First-principles data

crystal	space group	system	functional	remark	result
ZrHfBa<sub>2</sub>O<sub>6</sub>	Fm-3m, No. 225	-3% biaxial strain in the (001) plane, other dimensions held	DFT-HSE06	-	computed E<sub>g</sub> 4.97 eV
Ag2Ga2SSe3	R3m	-	HSE06+D3(BJ)	doubtful: it includes the strain energy of another functional's geometry	heat of formation 0.01 eV/atom